compound, space group, system, functional, magnetic moment per atom [μB per atom]
Al8Fe4U, "I4/mmm, #139", -, DFT-LDA, 0.42
CrPdSe4, "P2/m, #10", AFM stacking of FM (010) layers, HSE06 hybrid DFT, 0.00
CoRb2F6, "Fm-3m, #225", "ε = -3.6% along [001], all other strain components zero", AM05, 0.11
Zr2Pr2O5S2, "I4/mmm, #139", (001) plane strained biaxially by +1.5%, HSE06 hybrid DFT, 0.36